{"compound": "aluminum antimonide (AlSb)", "system": "Mn_Al defect, charge -1, 5 unpaired electrons", "method": "r2SCAN meta-GGA", "displacement of Mn from the lattice site [Å]": 0.00}